Relaxed structures from a DFT study of these cases:
- Fe on In's site with added H near the interface of amorphous HfO2 on amorphous In2O3
- Fe on In's site near the interface of amorphous HfO2 on amorphous In2O3

They can include metastable forms and reference structures, such as a clean host or a free molecule. Learned potentials proposed many of the starting structures, and made any amorphous part.

A periodic cell (FeHf40In51O158, charge +4, net moment 3 μB), relaxed in r2SCAN:
250
Lattice="11 0 0 0 11 0 0 0 26.2338" pbc="T T T"
O 10.902 9.514 0.034
Hf 5.388 5.478 0.163
O 9.524 7.2 0.303
Hf 7.737 8.216 0.269
O 5.843 9.497 0.277
O 10.95 4.59 0.497
In 9.814 0.235 0.641
O 1.105 0.867 0.561
O 3.795 6.532 0.597
O 7.733 0.901 0.762
In 1.724 5.753 0.769
O 2.733 3.729 1.001
O 2.803 9.732 1.14
In 5.753 0.379 1.419
In 0.79 2.889 1.358
In 4.338 8.361 1.441
O 3.82 1.335 1.627
O 8.687 9.424 1.736
O 9.939 1.981 1.898
O 6.618 7.492 1.92
In 7.974 2.844 2.003
O 5.58 4.69 1.978
In 10.677 8.426 1.956
O 1.442 7.371 2.184
In 2.155 0.207 2.466
O 6.151 2.069 2.691
In 4.262 3.127 2.724
O 8.364 4.732 2.865
O 1.103 4.875 2.956
O 0.207 10.285 3.129
O 1.396 2.025 3.288
In 6.657 5.866 3.321
O 5.644 10.209 3.274
O 4.204 7.59 3.422
In 7.408 9.034 3.369
In 10.177 5.361 3.586
O 9.911 7.485 3.746
In 2.375 6.541 3.848
In 10.347 1.449 3.913
O 8.314 1.992 4.153
O 3.608 4.521 4.266
O 2.676 10.642 4.524
In 6.406 0.93 4.6
O 4.411 1.979 4.704
In 1.672 3.64 4.66
O 7.102 7.423 4.712
O 10.511 3.49 4.829
In 4.21 9.13 4.837
O 7.888 10.303 4.997
In 0.815 9.677 5.076
O 6.518 4.814 5.245
O 2.244 8.135 5.383
In 8.379 3.517 5.612
O 1.439 5.628 5.64
O 10.7 0.532 5.743
O 9.228 5.531 5.683
In 9.043 7.582 5.692
In 4.897 3.644 5.891
In 3.256 0.881 6.174
O 5.114 10.639 6.173
O 6.777 2.272 6.353
O 1.879 2.62 6.505
O 10.394 8.95 6.527
In 6.242 6.464 6.56
O 4.65 7.875 6.621
In 8.975 10.594 6.699
In 10.85 4.963 6.929
In 2.739 6.78 7.052
O 7.515 8.059 7.308
O 4.59 5.209 7.428
In 0.344 1.619 7.533
O 4.244 2.312 7.542
O 9.699 3.202 7.528
O 1.938 10.925 7.644
In 5.677 9.351 7.852
In 6.033 1.337 8.073
O 1.689 5.059 8.165
O 10.2 6.525 8.211
O 7.477 10.764 8.294
O 10.198 0.108 8.398
O 7.467 5.402 8.415
In 2.86 3.467 8.545
In 0.51 9.332 8.543
O 1.822 7.732 8.659
In 8.42 7.247 9.023
O 4.782 10.876 9.026
O 5.53 7.676 9.279
O 1.454 2.125 9.404
O 6.564 2.81 9.446
In 8.653 3.704 9.398
In 5.726 4.904 9.352
In 2.829 0.343 9.657
In 0.733 6.108 9.673
O 9.657 8.878 9.723
In 8.818 10.992 9.981
O 4.108 3.975 10.198
O 10.38 4.561 10.208
O 1.427 10.03 10.424
O 9.38 1.946 10.588
O 7.565 7.529 11.018
Fe 5.522 7.697 10.976
In 0.338 2.881 11.089
In 5.366 2.328 11.228
O 7.653 4.236 11.309
O 3.735 7.404 11.297
O 3.554 1.354 11.371
O 5.653 5.923 11.352
O 0.547 7.179 11.431
O 5.456 9.434 11.35
O 1.7 4.697 11.524
In 9.692 8.304 11.765
In 2.033 8.639 11.79
O 6.869 1.108 11.972
In 3.654 5.291 11.953
O 8.904 10.28 11.975
In 8.341 2.63 12.436
In 7.579 5.899 12.516
O 5.788 8.916 12.654
O 0.824 1.52 12.762
In 0.158 5.514 12.833
O 10.217 3.67 12.915
O 4.556 3.528 12.952
In 2.853 2.226 13.168
O 9.394 6.789 13.173
O 0.183 9.019 13.246
In 7.209 10.453 13.26
In 10.386 10.898 13.431
O 3.096 9.121 13.475
O 9.21 1.504 14.022
O 3.843 6.004 14.03
O 7.093 3.155 14.143
O 1.614 3.797 14.171
O 6.681 5.739 14.347
O 3.652 0.958 14.603
Hf 0.05 2.611 14.623
O 8.824 9.395 14.614
O 0.689 6.326 14.7
Hf 4.234 7.998 14.721
Hf 5.421 4.144 14.79
In 2.206 10.423 14.84
O 6.871 0.301 15.118
Hf 10.426 7.981 15.136
O 6.109 8.211 15.107
O 0.477 0.522 15.188
Hf 2.364 5.381 15.483
Hf 7.936 2.152 15.702
O 9.592 3.581 15.664
O 1.184 8.793 15.71
O 3.579 3.77 15.847
O 9.108 6.461 16.093
O 3.819 9.666 16.111
Hf 4.901 0.605 16.243
Hf 7.076 6.793 16.21
O 5.884 2.549 16.296
O 3.285 7.095 16.279
Hf 8.123 10.022 16.505
O 9.18 0.764 16.621
O 0.876 2.481 16.592
O 5.702 5.3 16.57
O 9.891 8.985 16.922
Hf 9.321 4.758 17.299
O 1.774 5.011 17.352
O 7.255 8.388 17.422
Hf 2.298 8.509 17.417
Hf 0.117 0.823 17.455
O 8.012 3.211 17.532
O 6.308 10.828 17.472
O 3.577 1.1 17.611
Hf 2.565 3.083 17.668
Hf 6.231 4.016 18.007
O 1.355 10.299 17.971
O 0.75 7.406 18.11
O 7.599 5.654 18.175
O 4.396 3.417 18.52
O 10.592 4.467 18.752
O 8.537 10.159 18.787
O 1.477 1.649 18.948
O 10.044 1.548 19.037
Hf 10.165 8.602 18.974
Hf 6.544 9.642 19.084
O 3.182 9.006 19.215
Hf 2.909 0.109 19.438
Hf 1.236 5.786 19.369
O 5.81 7.845 19.495
O 2.122 3.859 19.617
O 3.169 6.245 19.594
O 8.981 7.288 19.803
O 4.962 10.718 19.875
Hf 0.202 2.929 20.143
O 6.117 4.485 20.058
Hf 7.119 6.409 20.243
Hf 8.929 0.534 20.425
O 10.539 9.972 20.37
Hf 4.095 3.638 20.506
O 7.207 1.769 20.572
O 0.432 7.487 20.594
Hf 4.029 7.62 20.604
O 3.648 1.672 20.775
O 7.197 10.206 21.017
O 0.297 4.926 21.155
O 8.451 5.127 21.249
O 1.966 10.695 21.24
O 9.569 2.465 21.331
Hf 5.635 0.746 21.526
O 5.476 6.612 21.621
Hf 7.479 3.459 21.809
Hf 0.868 9.088 21.834
O 3.197 4.693 21.938
Hf 9.87 6.541 21.868
O 1.075 2.455 21.981
O 7.82 7.556 21.994
O 5.381 2.843 22.104
O 2.748 7.979 22.118
O 9.276 0.127 22.382
O 10.004 8.524 22.681
O 4.26 10.896 22.72
Hf 2.489 1.061 22.828
Hf 8.027 9.547 22.895
Hf 1.307 4.438 23.012
O 6.51 4.74 23.212
O 0.541 6.425 23.231
Hf 10.229 1.759 23.285
O 6.766 0.282 23.483
O 8.213 2.719 23.48
Hf 6.614 6.739 23.48
Hf 4.451 4.375 23.552
O 6.179 8.775 23.666
O 0.819 0.542 23.789
O 2.996 2.811 23.799
O 9.069 6.285 23.922
O 1.169 8.982 23.898
O 10.754 3.64 24.02
Hf 2.651 7.281 24.117
O 4.678 6.347 24.187
O 2.533 5.218 24.424
Hf 5.05 10.288 24.535
Hf 10.46 7.868 24.737
O 8.585 9.041 24.829
O 3.157 0.432 24.856
O 9.368 1.097 25.023
O 3.543 8.902 24.969
Hf 7.441 1.763 25.095
In 9.412 4.736 25.344
O 4.973 3.804 25.444
O 5.505 1.099 25.586
O 6.875 6.582 25.6
O 1.251 7.278 25.639
Hf 1.802 10.117 25.583
In 3.545 2.236 25.884
O 7.876 3.546 26.143

A periodic cell (FeHf40In51O158, charge +4, net moment 5 μB), relaxed in r2SCAN:
250
Lattice="11 0 0 0 11 0 0 0 26.2338" pbc="T T T"
O 10.886 9.475 0.044
Hf 5.483 5.418 0.225
Hf 7.734 8.182 0.248
O 9.526 7.17 0.309
O 5.85 9.477 0.266
O 10.973 4.544 0.493
In 9.786 0.19 0.624
O 1.109 0.788 0.561
In 1.826 5.623 0.564
O 3.868 6.453 0.626
O 7.728 0.884 0.746
O 2.728 3.649 1.004
O 2.734 9.569 1.211
In 0.774 2.795 1.271
In 5.774 0.339 1.423
In 4.404 8.312 1.433
O 3.825 1.259 1.63
O 8.661 9.396 1.73
O 9.926 1.933 1.879
O 6.598 7.427 1.876
In 10.647 8.405 1.947
In 7.965 2.84 2.012
O 5.617 4.612 2.028
O 1.459 7.239 2.14
In 2.158 0.169 2.471
O 6.16 2.011 2.694
In 4.264 3.06 2.743
O 8.378 4.764 2.778
O 1.145 5.088 2.918
O 0.245 10.219 3.107
O 1.412 2.058 3.229
In 6.672 5.85 3.344
O 5.643 10.164 3.265
O 4.247 7.581 3.425
In 7.42 9.025 3.385
In 10.165 5.355 3.571
O 9.968 7.476 3.739
In 10.347 1.473 3.901
In 2.496 6.508 3.905
O 8.32 2.058 4.153
O 3.612 4.513 4.243
O 2.695 10.655 4.525
In 6.417 0.935 4.622
O 4.421 2 4.714
O 10.559 3.509 4.713
In 1.686 3.645 4.651
O 7.169 7.41 4.691
In 4.238 9.141 4.842
O 7.919 10.357 4.952
In 0.846 9.687 5.086
O 6.533 4.826 5.263
O 2.279 8.125 5.361
O 10.71 0.54 5.702
In 8.389 3.523 5.661
O 9.279 5.505 5.656
O 1.48 5.607 5.655
In 9.114 7.555 5.717
In 4.91 3.662 5.923
In 3.279 0.884 6.196
O 5.142 10.655 6.167
O 6.775 2.277 6.358
O 1.89 2.619 6.475
O 10.431 8.97 6.504
In 6.29 6.488 6.592
O 4.692 7.894 6.594
In 8.976 10.577 6.691
In 10.886 4.978 6.962
In 2.787 6.779 7.078
O 7.615 8.086 7.251
O 4.586 5.252 7.421
In 0.366 1.627 7.511
O 4.245 2.334 7.548
O 9.709 3.216 7.476
O 1.942 10.928 7.628
In 5.703 9.345 7.885
In 6.037 1.348 8.093
O 1.711 5.064 8.19
O 10.224 6.57 8.169
O 7.478 10.772 8.287
O 10.195 0.151 8.351
O 7.481 5.413 8.357
In 0.518 9.349 8.545
In 2.885 3.48 8.597
O 1.83 7.744 8.64
In 8.44 7.277 9.024
O 4.765 10.888 9.001
O 5.737 7.693 9.253
O 1.457 2.13 9.391
O 6.558 2.863 9.412
In 8.619 3.708 9.387
In 5.75 5.051 9.391
In 2.834 0.349 9.674
In 0.732 6.128 9.679
O 9.698 8.948 9.691
In 8.856 10.987 9.967
O 10.373 4.54 10.121
O 4.141 4.052 10.203
O 1.425 10.048 10.422
O 9.361 1.956 10.581
O 7.93 7.372 11.046
Fe 5.27 7.762 10.975
In 0.32 2.895 11.076
In 5.381 2.424 11.219
O 3.562 1.435 11.335
O 7.579 4.242 11.325
O 3.471 7.33 11.306
O 5.622 6.033 11.364
O 0.469 7.157 11.436
O 5.233 9.501 11.398
O 1.659 4.668 11.532
In 9.673 8.297 11.778
In 1.938 8.653 11.835
O 6.834 1.155 11.971
In 3.61 5.301 11.972
O 8.865 10.292 11.978
In 8.325 2.646 12.433
In 7.608 5.933 12.533
O 5.721 8.937 12.657
O 0.805 1.537 12.768
O 10.194 3.692 12.906
In 0.149 5.529 12.87
O 4.537 3.557 12.963
In 2.839 2.239 13.148
O 0.186 9.05 13.234
In 7.14 10.477 13.215
O 9.435 6.825 13.344
O 3.079 9.125 13.492
In 10.325 10.894 13.462
O 9.194 1.533 14.028
O 3.871 6.003 14.063
O 7.078 3.174 14.154
O 1.608 3.817 14.183
O 6.689 5.759 14.361
O 3.63 0.974 14.596
Hf 0.044 2.627 14.614
O 8.829 9.421 14.609
O 0.722 6.339 14.729
Hf 4.247 8.02 14.712
Hf 5.412 4.169 14.787
In 2.18 10.436 14.822
O 6.85 0.31 15.098
Hf 10.395 7.954 15.124
O 6.124 8.239 15.131
O 0.456 0.541 15.195
Hf 2.381 5.396 15.5
Hf 7.92 2.158 15.7
O 9.583 3.586 15.674
O 1.151 8.814 15.706
O 3.574 3.769 15.866
O 9.103 6.456 16.141
O 3.804 9.687 16.106
Hf 4.884 0.614 16.226
Hf 7.069 6.795 16.22
O 5.872 2.555 16.305
O 3.288 7.122 16.28
Hf 8.102 10.018 16.482
O 9.155 0.759 16.624
O 0.864 2.498 16.599
O 5.692 5.308 16.583
O 9.863 8.977 16.925
Hf 9.314 4.749 17.312
Hf 0.097 0.835 17.444
O 1.789 5.026 17.377
O 7.257 8.389 17.441
Hf 2.275 8.533 17.384
O 8 3.208 17.542
O 6.291 10.826 17.459
O 3.567 1.107 17.612
Hf 2.558 3.088 17.669
Hf 6.215 4.01 18.008
O 1.333 10.315 17.977
O 0.75 7.414 18.118
O 7.585 5.647 18.195
O 4.383 3.421 18.541
O 10.593 4.47 18.767
O 8.525 10.165 18.799
O 10.03 1.555 19.04
O 1.464 1.657 18.952
Hf 10.154 8.604 18.961
Hf 6.538 9.649 19.071
O 3.167 9.006 19.2
Hf 2.895 0.117 19.422
Hf 1.236 5.792 19.371
O 5.81 7.85 19.493
O 2.11 3.86 19.64
O 3.178 6.211 19.635
O 8.995 7.274 19.816
O 4.946 10.72 19.872
Hf 0.195 2.931 20.144
O 6.111 4.479 20.07
Hf 7.121 6.404 20.225
Hf 8.919 0.533 20.423
O 10.53 9.969 20.37
Hf 4.074 3.664 20.518
O 7.196 1.771 20.584
O 0.439 7.484 20.602
Hf 4.026 7.636 20.578
O 3.648 1.684 20.773
O 7.177 10.209 21.025
O 0.284 4.926 21.178
O 1.962 10.704 21.238
O 9.563 2.464 21.338
O 8.438 5.129 21.262
Hf 5.614 0.753 21.509
O 5.471 6.608 21.598
Hf 7.465 3.462 21.813
Hf 0.86 9.096 21.823
Hf 9.873 6.537 21.86
O 1.073 2.461 21.994
O 3.18 4.694 21.997
O 7.816 7.553 22.001
O 5.366 2.849 22.12
O 2.758 8.007 22.103
O 9.267 0.121 22.384
O 10.007 8.516 22.683
O 4.258 10.905 22.73
Hf 2.471 1.049 22.834
Hf 8.023 9.54 22.89
Hf 1.297 4.43 23.027
O 6.498 4.733 23.236
O 0.592 6.436 23.233
Hf 10.223 1.756 23.278
Hf 6.555 6.744 23.44
O 6.77 0.275 23.51
O 8.206 2.722 23.486
Hf 4.455 4.346 23.581
O 6.169 8.775 23.661
O 0.8 0.535 23.774
O 3.001 2.783 23.831
O 9.134 6.269 23.928
O 1.17 8.98 23.892
O 10.75 3.629 24.037
O 4.623 6.345 24.118
Hf 2.65 7.27 24.071
O 2.485 5.197 24.522
Hf 5.044 10.28 24.529
Hf 10.466 7.846 24.725
O 8.591 9.025 24.827
O 3.137 0.374 24.883
O 9.368 1.104 25.028
O 3.551 8.861 24.976
Hf 7.434 1.747 25.085
In 9.402 4.719 25.355
O 4.97 3.796 25.479
O 5.494 1.087 25.591
O 6.872 6.571 25.553
Hf 1.811 10.03 25.61
O 1.282 7.312 25.658
In 3.565 2.182 25.888
O 7.84 3.558 26.153

A periodic cell (FeHf40In51O158, charge +4, net moment 3 μB), relaxed in r2SCAN:
250
Lattice="11 0 0 0 11 0 0 0 26.2338" pbc="T T T"
O 10.886 9.475 0.044
Hf 5.482 5.419 0.224
Hf 7.735 8.183 0.248
O 9.525 7.17 0.309
O 5.85 9.478 0.265
O 10.973 4.544 0.493
In 9.785 0.19 0.624
O 1.109 0.789 0.561
In 1.825 5.623 0.563
O 3.867 6.454 0.626
O 7.728 0.884 0.746
O 2.727 3.65 1.004
O 2.735 9.571 1.21
In 0.774 2.795 1.271
In 5.774 0.34 1.423
In 4.403 8.313 1.433
O 3.825 1.26 1.63
O 8.662 9.397 1.73
O 9.926 1.933 1.879
O 6.598 7.429 1.877
In 10.648 8.404 1.947
In 7.965 2.84 2.012
O 5.616 4.614 2.027
O 1.458 7.237 2.14
In 2.158 0.17 2.471
O 6.159 2.012 2.694
In 4.264 3.061 2.743
O 8.377 4.764 2.779
O 1.144 5.088 2.919
O 0.245 10.219 3.106
O 1.412 2.059 3.229
In 6.671 5.85 3.344
O 5.643 10.165 3.265
O 4.247 7.582 3.424
In 7.42 9.025 3.384
In 10.164 5.356 3.571
O 9.967 7.477 3.739
In 10.347 1.473 3.901
In 2.495 6.508 3.904
O 8.32 2.058 4.153
O 3.611 4.514 4.243
O 2.695 10.655 4.525
In 6.416 0.936 4.622
O 4.421 2.001 4.714
O 10.558 3.509 4.713
In 1.686 3.645 4.651
O 7.168 7.41 4.692
In 4.238 9.142 4.842
O 7.919 10.357 4.952
In 0.847 9.687 5.086
O 6.533 4.827 5.263
O 2.279 8.125 5.361
O 10.71 0.54 5.702
In 8.389 3.523 5.661
O 9.279 5.505 5.656
O 1.48 5.607 5.655
In 9.113 7.555 5.717
In 4.91 3.662 5.923
In 3.278 0.885 6.196
O 5.142 10.656 6.167
O 6.774 2.278 6.358
O 1.889 2.619 6.475
O 10.431 8.97 6.504
In 6.289 6.489 6.592
O 4.692 7.895 6.595
In 8.975 10.578 6.691
In 10.886 4.978 6.962
In 2.787 6.779 7.078
O 7.615 8.086 7.251
O 4.587 5.253 7.421
In 0.366 1.627 7.51
O 4.245 2.335 7.548
O 9.708 3.216 7.476
O 1.942 10.928 7.628
In 5.703 9.346 7.885
In 6.036 1.349 8.093
O 1.711 5.064 8.19
O 10.224 6.57 8.169
O 7.477 10.772 8.287
O 10.195 0.151 8.351
O 7.48 5.413 8.358
In 0.518 9.348 8.544
In 2.884 3.48 8.598
O 1.829 7.744 8.64
In 8.44 7.277 9.024
O 4.764 10.889 9.001
O 5.737 7.695 9.254
O 1.457 2.13 9.391
O 6.558 2.863 9.412
In 8.619 3.708 9.387
In 5.75 5.05 9.391
In 2.833 0.348 9.675
In 0.732 6.128 9.679
O 9.698 8.948 9.691
In 8.855 10.987 9.967
O 10.373 4.54 10.12
O 4.141 4.051 10.203
O 1.424 10.048 10.422
O 9.361 1.956 10.581
O 7.929 7.373 11.047
Fe 5.271 7.762 10.975
In 0.32 2.894 11.076
In 5.381 2.423 11.219
O 3.561 1.434 11.335
O 7.581 4.242 11.325
O 3.471 7.329 11.305
O 5.623 6.032 11.364
O 0.469 7.156 11.436
O 5.234 9.501 11.399
O 1.659 4.668 11.532
In 9.673 8.297 11.777
In 1.938 8.653 11.834
O 6.834 1.155 11.971
In 3.61 5.301 11.972
O 8.865 10.292 11.978
In 8.325 2.646 12.433
In 7.608 5.932 12.533
O 5.721 8.938 12.659
O 0.805 1.537 12.768
O 10.194 3.692 12.906
In 0.149 5.529 12.87
O 4.537 3.556 12.963
In 2.838 2.239 13.148
O 0.186 9.049 13.233
In 7.141 10.477 13.215
O 9.435 6.825 13.344
O 3.079 9.124 13.492
In 10.325 10.894 13.462
O 9.194 1.533 14.028
O 3.872 6.003 14.063
O 7.078 3.174 14.154
O 1.608 3.817 14.183
O 6.69 5.759 14.361
O 3.63 0.973 14.596
Hf 0.044 2.627 14.615
O 8.829 9.421 14.609
O 0.722 6.339 14.729
Hf 4.248 8.02 14.712
Hf 5.412 4.169 14.787
In 2.18 10.436 14.822
O 6.85 0.31 15.099
Hf 10.395 7.953 15.124
O 6.124 8.24 15.133
O 0.456 0.541 15.195
Hf 2.381 5.396 15.5
Hf 7.92 2.158 15.7
O 9.583 3.586 15.674
O 1.151 8.814 15.707
O 3.574 3.768 15.866
O 9.104 6.456 16.141
O 3.804 9.687 16.106
Hf 4.884 0.614 16.226
Hf 7.069 6.794 16.22
O 5.872 2.555 16.305
O 3.288 7.121 16.28
Hf 8.102 10.017 16.482
O 9.155 0.758 16.624
O 0.864 2.498 16.599
O 5.692 5.308 16.583
O 9.863 8.978 16.924
Hf 9.314 4.749 17.312
Hf 0.097 0.835 17.444
O 1.789 5.026 17.377
O 7.258 8.388 17.442
Hf 2.276 8.532 17.384
O 8 3.208 17.542
O 6.291 10.825 17.459
O 3.567 1.107 17.613
Hf 2.558 3.087 17.669
Hf 6.215 4.009 18.008
O 1.333 10.315 17.977
O 0.75 7.413 18.118
O 7.585 5.646 18.195
O 4.383 3.42 18.541
O 10.594 4.47 18.767
O 8.525 10.165 18.799
O 10.031 1.554 19.04
O 1.465 1.657 18.952
Hf 10.154 8.603 18.961
Hf 6.538 9.649 19.071
O 3.166 9.005 19.2
Hf 2.895 0.117 19.422
Hf 1.236 5.791 19.37
O 5.811 7.849 19.493
O 2.11 3.86 19.64
O 3.178 6.21 19.635
O 8.995 7.274 19.816
O 4.947 10.719 19.872
Hf 0.195 2.93 20.144
O 6.111 4.479 20.07
Hf 7.121 6.404 20.225
Hf 8.919 0.533 20.423
O 10.53 9.969 20.37
Hf 4.074 3.664 20.518
O 7.196 1.771 20.584
O 0.439 7.483 20.602
Hf 4.026 7.635 20.579
O 3.649 1.684 20.773
O 7.177 10.208 21.025
O 0.284 4.926 21.178
O 1.962 10.704 21.238
O 9.563 2.464 21.338
O 8.438 5.128 21.262
Hf 5.614 0.753 21.509
O 5.471 6.607 21.599
Hf 7.465 3.462 21.813
Hf 0.861 9.095 21.823
Hf 9.873 6.537 21.86
O 1.073 2.461 21.994
O 3.18 4.694 21.997
O 7.816 7.552 22.001
O 5.366 2.849 22.12
O 2.758 8.006 22.103
O 9.267 0.12 22.384
O 10.007 8.515 22.683
O 4.258 10.905 22.73
Hf 2.472 1.049 22.834
Hf 8.023 9.54 22.89
Hf 1.298 4.429 23.027
O 6.498 4.732 23.236
O 0.592 6.435 23.233
Hf 10.223 1.755 23.278
Hf 6.556 6.744 23.441
O 6.77 0.274 23.51
O 8.206 2.722 23.486
Hf 4.456 4.345 23.581
O 6.169 8.775 23.661
O 0.801 0.535 23.775
O 3.001 2.783 23.831
O 9.133 6.269 23.928
O 1.17 8.98 23.892
O 10.751 3.628 24.037
O 4.623 6.344 24.119
Hf 2.651 7.27 24.072
O 2.484 5.197 24.522
Hf 5.044 10.279 24.529
Hf 10.466 7.846 24.725
O 8.591 9.025 24.827
O 3.137 0.374 24.883
O 9.369 1.103 25.028
O 3.551 8.862 24.976
Hf 7.434 1.747 25.084
In 9.402 4.719 25.354
O 4.97 3.796 25.479
O 5.494 1.088 25.591
O 6.872 6.571 25.553
Hf 1.811 10.031 25.61
O 1.282 7.312 25.658
In 3.566 2.182 25.888
O 7.84 3.557 26.153

A periodic cell (FeHf40In51O158, charge +2, net moment 5 μB), relaxed in r2SCAN:
250
Lattice="11 0 0 0 11 0 0 0 26.2338" pbc="T T T"
O 10.908 9.499 0.027
Hf 5.408 5.457 0.172
O 9.532 7.178 0.289
Hf 7.748 8.193 0.27
O 5.847 9.483 0.265
O 1.113 0.862 0.545
O 10.967 4.572 0.464
In 9.825 0.22 0.644
O 3.811 6.51 0.581
O 7.743 0.879 0.759
In 1.737 5.736 0.754
O 2.742 3.716 0.993
O 2.811 9.731 1.118
In 5.762 0.363 1.422
In 0.797 2.886 1.361
In 4.336 8.347 1.421
O 3.829 1.325 1.629
O 8.701 9.402 1.73
O 9.942 1.97 1.891
O 6.629 7.473 1.901
In 7.978 2.844 2.01
O 5.6 4.671 1.982
In 10.703 8.411 1.955
O 1.475 7.361 2.154
In 2.16 0.2 2.456
O 6.16 2.051 2.682
In 4.275 3.115 2.738
O 8.39 4.761 2.783
O 1.107 4.864 2.926
O 0.229 10.269 3.107
O 1.406 2.02 3.271
In 6.683 5.857 3.322
O 5.662 10.197 3.264
O 4.215 7.588 3.388
In 7.432 9.032 3.377
In 10.185 5.338 3.593
O 9.959 7.468 3.74
In 2.39 6.535 3.834
In 10.345 1.462 3.915
O 8.315 2.038 4.146
O 3.619 4.529 4.247
O 2.701 10.656 4.509
In 6.42 0.935 4.617
In 1.687 3.641 4.648
O 4.432 2.002 4.712
O 7.162 7.41 4.685
O 10.53 3.478 4.806
In 4.227 9.133 4.809
O 7.933 10.348 4.957
In 0.844 9.697 5.074
O 6.537 4.81 5.245
O 2.259 8.136 5.342
O 1.442 5.626 5.619
O 10.722 0.542 5.723
In 8.391 3.506 5.668
O 9.256 5.511 5.659
In 9.116 7.565 5.701
In 4.913 3.655 5.928
In 3.287 0.884 6.182
O 5.14 10.643 6.157
O 6.777 2.257 6.36
O 1.917 2.626 6.473
O 4.691 7.876 6.516
O 10.434 8.976 6.505
In 6.293 6.482 6.56
In 8.99 10.581 6.702
In 10.872 4.964 6.945
In 2.775 6.774 7.023
O 7.62 8.098 7.236
O 4.542 5.253 7.381
In 0.381 1.656 7.516
O 9.697 3.22 7.512
O 4.254 2.297 7.572
O 1.969 10.947 7.637
In 5.706 9.308 7.835
In 6.053 1.328 8.118
O 1.693 5.052 8.168
O 10.237 6.561 8.158
O 7.504 10.764 8.291
O 10.224 0.171 8.361
O 7.461 5.441 8.352
In 0.548 9.377 8.549
In 2.928 3.512 8.591
O 1.813 7.743 8.58
In 8.478 7.291 8.994
O 4.81 10.814 9.031
O 5.623 7.611 9.14
O 1.483 2.162 9.384
O 6.588 2.878 9.367
In 8.579 3.746 9.4
In 5.697 5.336 9.407
In 2.882 0.377 9.664
In 0.752 6.134 9.669
O 9.717 8.979 9.7
In 8.881 0.009 9.974
O 4.168 4.172 10.17
O 10.345 4.566 10.159
O 1.478 10.067 10.414
O 9.37 1.974 10.599
Fe 5.1 7.873 10.903
O 7.928 7.36 10.989
In 0.33 2.9 11.066
O 3.305 7.313 11.15
In 5.436 2.628 11.175
O 3.64 1.532 11.262
O 7.513 4.266 11.361
O 0.393 7.168 11.409
O 1.652 4.687 11.53
O 5.572 6.108 11.481
In 9.611 8.305 11.785
In 1.881 8.646 11.845
O 5.387 9.482 11.835
O 6.815 1.298 11.953
In 3.593 5.362 11.986
O 8.767 10.293 11.993
In 8.345 2.708 12.448
In 7.484 6.014 12.54
O 0.845 1.547 12.757
In 0.091 5.547 12.822
O 10.216 3.686 12.919
O 4.54 3.595 12.979
In 2.878 2.231 13.101
O 5.803 8.78 13.131
In 6.947 10.582 13.078
O 0.171 9.06 13.215
O 9.381 6.822 13.346
O 3.077 9.012 13.508
In 10.195 10.829 13.551
O 9.191 1.55 14.018
O 3.887 6.01 14.082
O 7.104 3.252 14.197
O 1.643 3.799 14.19
O 6.636 5.861 14.431
O 3.629 0.932 14.556
Hf 0.089 2.6 14.585
O 8.867 9.352 14.627
O 0.715 6.319 14.686
Hf 4.368 8.025 14.73
Hf 5.408 4.204 14.805
In 2.167 10.386 14.765
O 6.837 0.305 15.049
Hf 10.386 7.919 15.144
O 0.449 0.504 15.173
Hf 2.377 5.405 15.479
O 6.174 8.315 15.49
Hf 7.921 2.125 15.687
O 9.621 3.536 15.683
O 1.142 8.784 15.699
O 3.588 3.779 15.877
O 3.787 9.676 16.078
Hf 4.874 0.583 16.199
O 9.138 6.418 16.177
O 5.875 2.511 16.314
Hf 7.1 6.753 16.343
O 3.299 7.111 16.283
Hf 8.052 9.938 16.442
O 9.124 0.686 16.589
O 0.883 2.441 16.586
O 5.701 5.268 16.644
O 9.885 9.001 16.928
Hf 9.341 4.686 17.307
Hf 0.083 0.787 17.418
O 1.763 5.004 17.352
Hf 2.274 8.508 17.366
O 6.255 10.703 17.414
O 8.017 3.155 17.538
O 3.576 1.085 17.596
Hf 2.559 3.071 17.648
O 7.453 8.308 17.613
O 1.36 10.309 17.949
Hf 6.231 3.945 18.026
O 0.732 7.402 18.111
O 7.612 5.584 18.226
O 4.391 3.371 18.537
O 10.605 4.431 18.768
O 8.519 10.198 18.813
O 1.469 1.629 18.945
Hf 10.107 8.576 18.943
O 10.036 1.537 19.02
Hf 6.557 9.62 19.082
O 3.159 8.983 19.199
Hf 2.895 0.091 19.406
Hf 1.233 5.775 19.359
O 5.8 7.824 19.493
O 2.118 3.84 19.615
O 3.17 6.205 19.608
O 9.008 7.224 19.853
O 4.954 10.707 19.858
Hf 0.212 2.899 20.133
O 6.102 4.453 20.077
Hf 7.113 6.381 20.242
O 10.533 9.937 20.343
Hf 8.928 0.524 20.416
Hf 4.079 3.62 20.508
O 7.199 1.754 20.566
O 0.448 7.454 20.598
Hf 4.018 7.608 20.582
O 3.64 1.651 20.78
O 7.175 10.194 21.033
O 0.294 4.905 21.159
O 1.958 10.68 21.231
O 9.573 2.444 21.327
O 8.433 5.102 21.268
Hf 5.62 0.724 21.507
O 5.467 6.594 21.615
Hf 7.462 3.437 21.814
Hf 0.862 9.065 21.807
O 3.187 4.675 21.948
Hf 9.87 6.517 21.852
O 1.076 2.434 21.984
O 7.808 7.544 21.993
O 5.37 2.817 22.113
O 2.753 7.968 22.11
O 9.285 0.101 22.376
O 10.003 8.501 22.667
O 4.265 10.871 22.715
Hf 2.492 1.04 22.819
Hf 8.025 9.529 22.892
Hf 1.301 4.422 23.011
O 6.5 4.719 23.22
O 0.551 6.41 23.231
Hf 10.231 1.74 23.278
O 6.773 0.261 23.501
O 8.211 2.691 23.476
Hf 6.599 6.725 23.468
Hf 4.443 4.356 23.557
O 6.177 8.758 23.668
O 0.825 0.53 23.793
O 2.993 2.791 23.803
O 9.077 6.268 23.914
O 1.167 8.971 23.879
O 10.743 3.622 24.009
Hf 2.649 7.265 24.101
O 4.667 6.335 24.169
O 2.526 5.2 24.43
Hf 5.055 10.274 24.537
Hf 10.463 7.85 24.722
O 3.167 0.416 24.848
O 8.591 9.024 24.823
O 9.377 1.078 25.021
O 3.542 8.885 24.956
Hf 7.447 1.737 25.097
In 9.409 4.725 25.341
O 4.972 3.792 25.448
O 5.507 1.088 25.591
O 6.878 6.566 25.585
O 1.257 7.272 25.629
Hf 1.801 10.105 25.566
In 3.544 2.217 25.889
O 7.875 3.528 26.136
